TiPtSi (P-62m)
functional: PET-OMat-S (machine-learned potential)
lowest optical phonon frequency at Γ (imaginary shown as negative): 67.93 cm^-1

Hf2HgI2Br2 (C2/m)
functional: PET-OMAD-S (machine-learned potential)
lowest optical phonon frequency at Γ (imaginary shown as negative): 12.53 cm^-1

TiNi2Si2 (I4/mmm), at 10 GPa
functional: DFT (r2SCAN)
lowest optical phonon frequency at Γ (imaginary shown as negative): 182.8 cm^-1

Sr4SbTe2Cl (I4/mmm), (100) biaxial strain, ε = +2.4%
functional: DFT (PBEsol)
lowest optical phonon frequency at Γ (imaginary shown as negative): -34.99 cm^-1